Simulation summary

A pair made of Li on the Ga site and a Be interstitial (Li_Ga–Be_i) in GaN (charge +1, spin 1/2, about Cs symmetry, nucleus: Ga with 4 N at 1.94 to 1.95 Å, 3.49 Å from the atom with the most spin) was studied in HSE06 (remark: the isotropic part lacks core polarization), where its ⁶⁹Ga principal hyperfine coupling constant (smallest in magnitude) equals -10.7 MHz, its middle principal value of A(⁶⁹Ga) by magnitude equals -12.0 MHz and its largest-magnitude principal value of the ⁶⁹Ga hyperfine tensor equals -12.2 MHz.